AlBAs2 (P-4m2), +1.6% uniaxial strain along [001], other dimensions held | HSE06 | computed direct band gap: 1.515 eV
Sr3Sc2O5S (P4/mmm), +0.75% biaxial strain in the (001) plane | PBEsol | E_strain: 1.301 meV atom⁻¹ | average in-plane stress (tensile positive): 1.738 GPa